DFT results

formula & symmetry & system & theory & remark & result \\
\hline
CrNb5 & Cmmm & +2% biaxial strain in the (001) plane & r²SCAN & - & a 4.800 Å; lattice parameter b 13.59 Å; c-axis length 3.169 Å; theoretical density 8.297 g/cm³; ⟨d_NN⟩ 2.695 Å; shortest Nb–neighbor distance in the first coordination shell 2.637 Å \\
antifluorite Mg2Ge & Fm-3m & on the lattice of Mg2Si & PET-OMat-S (machine-learned potential) & - & lowest zone-centre optic mode frequency (negative when imaginary) 213.6 1/cm \\
NiLuSi & I41md & on the lattice of CeNiSi & PBEsol & - & elastic stiffness coefficient c33 151.8 GPa; elastic stiffness coefficient c44 44.05 GPa; Poisson's ratio (Voigt–Reuss–Hill average) 0.295; v_L (polycrystal) 4.205 km/s; polycrystalline shear wave velocity 2.269 km/s; Debye characteristic temperature from elastic data 286.9 K \\
phosphorus pentabromide (PBr5) & P4/nmm & - & HSE06+D3(BJ) & - & calculated minimum vertical band gap 0.759 eV \\
Al3Ag3Co2 & P4/mmm & - & PBEsol+DMFT & - & largest lasting magnetic moment of any d shell in the paramagnetic regime 0.383 μB; max. d-shell μ_inst 1.381 μB; quasiparticle mass enhancement 1/Z 1.685 \\
Zr4FeNiBi2 & Pm & - & MACE-MPA-0 (machine-learned potential) & without LO-TO splitting & highest Γ-point phonon frequency 174 1/cm \\
boron antimonide (BSb) & P42/mnm & - & PBEsol+D3(BJ) & - & V/N 18 A^3/atom \\
C10H2CuF12O4 & P-1 & at 3 GPa & HSE06+D3(BJ) & - & largest atomic spin magnetic moment 0.717 μB \\
MoTa2O8 & Cmm2 & at 5 GPa & GLLB-SC & - & harmonic average of the effective mass of holes over crystal directions 2.599 m_0 \\
Zn6SSeTe4 & Cm & - & PBEsol & - & formation energy -0.4 eV/atom \\
MoHfN2 & P4/mmm & - & optB88-vdW & - & near-Fermi-level density of states (DOS, window half-width ≈ 0.2 eV) 0.671 states/eV per atom; mean Fermi speed 4.704 10⁵ m/s \\
Ti2CaSrO6 & I-42m & - & r²SCAN+rVV10 & doubtful: it includes the strain energy of another functional's geometry & formation energy -3.5 eV/atom \\